crystal  space group  method  modulus of rigidity [GPa]  modulus of elasticity [GPa]
CdSO4  Cmcm  DFT-r2SCAN  29  76